First-principles data

## hydroxylated α-cristobalite SiO2(101) with 4.9 single silanols per nm², reaction O-H* + Cr(acac)3 → O-Cr(acac)2* + Hacac (first ligand exchange), surface supercell of 1.63 nm²
ωB97M-V//r2SCAN+rVV10 results
remark: not checked against measurements
energy of desorption of the gaseous product: 1.53 eV

## bare In0.5Ga0.5As(110), etch step *Ga + *AsH2 + HCl(g) → *Ga-Cl + AsH3(g) (HCl turning AsH2 into AsH3, with its Cl going to Ga; once the site has reacted with 2 HCl), 1.46 nm² cell
r2SCAN+rVV10 results
remark: not checked against measurements; a better way to the gas may need less; includes a rearrangement after desorption; the alloy is an ordered stand-in
desorption energy E_des of the volatile product: -0.39 eV